With HSEsol, we obtain for AgLi$_2$CuS$_2$ (silver lithium copper sulfide) in P-6m2 (at a pressure of 4 GPa) a calculated E$_g$^dir of 1.303 eV.